DFT results

- NaCoF6 (R-3, #148): DFT (PBEsol) frequency of the lowest Γ-point optical mode (negative values denote imaginary frequencies) 70.30 1/cm